Computed values

interstitial H near the interface of amorphous HfO2 on amorphous InGaZn4O7, 3.9 Å into the amorphous InGaZn4O7 from interface 2, bonded to 1 O at charge +1, bonded to 2 Zn at charge -1 by DFT-r2SCAN (remark: one site in one model; one charge is only metastable; the same calculation in HSE06 missed its lab check) → Fermi level above the amorphous InGaZn4O7 VBM at which charge states +1 and -1 have equal formation energy 2.56 eV
H interstitial near the amorphous Al2O3/amorphous InGaZn4O7 interface, d = 2.2 Å from interface 1 into a-InGaZn4O7, bonding: 1 O (q = +1), 2 Ga (q = -1) by TASK (remark: one site in one model; a metastable level in HSE06; the glass itself may hold the carrier; the same calculation in HSE06 missed its lab check) → Fermi level above the amorphous InGaZn4O7 VBM at which charge states 0 and -1 have equal formation energy 0.66 eV